Task: estimate the a collision-limit estimate on CCSD(T)//PBE0-D3(BJ) result for the gas-phase reaction CuCp(PEt3) → CuCp + PEt3 (remark: not checked against measurements).
Answer: log10 of an upper bound on the high-pressure rate constant in s⁻¹ (200 °C) -9.1, log10 of an upper bound on the high-pressure rate constant in s⁻¹ (300 °C) -4.3 and log10 of an upper bound on the high-pressure rate constant in s⁻¹ (400 °C) -1.0